First-principles data

compound  space group  functional  result
RuSbAs  Pmn21  r²SCAN  c-axis hole mass mh,c 0.54 m_e; hole effective mass along the b axis 1.1 m_e; a-axis hole mass mh,a 1.3 m_e
BiB2O4(OH)  P3_1  r²SCAN  mh* (ab plane) 6.7 m_e; c-axis hole mass mh,c 1.0 m_e
SrLuAgS3  C2/m  r²SCAN  hole effective mass along the b axis 0.32 m_e; c-axis hole mass mh,c 0.68 m_e; mh* (⊥ bc plane) 18 m_e
CaV2O6  C2/m  r²SCAN  hole effective mass at 14 degrees from the direction perpendicular to the ab plane 4.1 m_e; hole effective mass along the b axis 5.0 m_e; hole effective mass at 14° from the a axis 9.6 m_e